Simulation summary

[HSE06 on r2SCAN geometries] reduced-density amorphous InGaZnO₄ (ρ = 5.53 g cm⁻³), O atom (bonded to 1 In, 1 Ga and 1 Zn; 3.53 Å from the defect) at an O vacancy (charge +2; the missing O was bonded to 2 In, 1 Ga and 1 Zn; nearest metals Zn at 2.2 Å, In at 2.5 Å, In at 2.6 Å, Ga at 3.0 Å and Ga at 3.3 Å) (remark: such values missed their lab check; a learned potential made the glass; includes a lasting rearrangement of the glass): NQCC C_Q for ¹⁷O = 5.78 MHz